With r²SCAN ΔSCF, we obtain for an O atom (neighbours Ga at 1.86 Å (which has 5 O), In at 2.08 Å (5 O), In at 2.13 Å (6 O), In at 2.48 Å (6 O); 2.78 Å from the defect) at an O vacancy holding two H (charge 0; as two H on metals; the missing O was bonded to 1 In and 2 Ga; nearest metals Ga at 1.8 Å, In at 2.1 Å, Ga at 2.9 Å, Ga at 3.0 Å and Ga at 3.3 Å) in amorphous In-Ga oxide (In:Ga = 1:1) (remark: not checked against measurements; a learned potential made the glass; includes a lasting rearrangement of the glass) an oxygen 1s core-level binding energy minus its mean value in the film without defects of -0.35 eV.
With r²SCAN ΔSCF, we obtain for an O atom (neighbours Ga at 1.83 Å (which has 4 O), Ga at 1.88 Å (4 O), Zn at 2.02 Å (4 O)) in amorphous In-Ga-Zn oxide (In:Ga:Zn = 1:3:2) (defect-free, quenched sample 5) (remark: not checked against measurements; a learned potential made the glass) an oxygen 1s core-level binding energy minus its mean value in the film without defects of -0.13 eV.
Calculations on an O atom (in C10H11HfO; bonded to H and Hf; accepting an H bond from O, donating an H bond to O) of the adsorbed product of the step O-Hf(C5H5)2Cl* + H2O → O-Hf(C5H5)2(OH)* + HCl (earlier: HfCp2Cl2 binds at O-H and loses Cl as HCl) on α-cristobalite SiO2(101) surface with 4.9 single silanol groups per nm² (areal coverage of 0.61 per square nanometer) with r²SCAN ΔSCF on r²SCAN+rVV10 geometries (remark: not checked against measurements; the product may have lower forms) yield an oxygen 1s core-electron binding energy shift (ΔCEBE) from O bonded to 2 H in gaseous H2O of -3.04 eV, an initial-state component of the O 1s binding energy shift with respect to O coordinated by 2 H atoms in gaseous H2O of -0.10 eV and a core-hole screening part of the O 1s CLS relative to O coordinated to 2 H in an isolated H2O molecule of -2.94 eV.
Calculations on an O atom (bonded to 1 H at 1.00 Å and 2 Al at 1.80 to 1.82 Å; bonded to the added H; 2.9 Å into the amorphous Al2O3 from the interface) at interstitial H (charge +1; 2.2 Å into the amorphous Al2O3 from the interface) in a stack of amorphous ZrO2 on amorphous Al2O3 with r²SCAN ΔSCF on HSE06 geometries (remark: atoms' shifts narrowly missed their lab check; one small model of the interface; includes a wider rearrangement of the stack; includes this model's interface dipole) yield an O 1s XPS peak shift toward higher binding energy from the average position inside the amorphous ZrO2 before the defect is introduced of 2.74 eV.